First-principles data

Crystal & Case & Theory & Remark & Result \\
\hline
gaseous Zn(iBu) & name: isobutylzinc & ωB97M-V without VV10//ωB97X-D3(BJ) & - & molecular dipole moment 0.70 D \\
the aqueous equilibrium [Ce(HO2)(H2O)7]³⁺ ⇌ [Ce(O2)(H2O)6]²⁺ + H2O + H⁺ & ligand, in any protonation state: peroxide & r2SCAN-D4/SMD//B3LYP-D4 with 12 explicit outer waters & the same calculation in ωB97M-V/SMD missed its lab check; the method's mean absolute error on like measurements is 2.6 log units & pK_a at 25 °C -1.2 \\
single B atom inserted into amorphous Ta$_{2}$N & averaged over cells, excluding ZPE & r²SCAN & not checked against measurements; an unconverged hop may be higher; for H in metallic glasses such barriers are mostly above the measured ones; a learned potential made the glass & activation energy of permeation (per atom, from α-rhombohedral B) 1.70 eV; activation energy for diffusion 3.19 eV \\
amorphous mixed oxide of indium, gallium and zinc in the atomic proportions 1:2:1 & O atom (bonded to 1 In, 2 Ga and 1 Zn at 1.84 to 2.25 Å), defect-free, melt-quenched sample 3 & r²SCAN & such values missed their lab check; a learned potential made the glass & ¹⁷O QCC (C_Q) 2.51 MHz; EFG tensor asymmetry 0.79 \\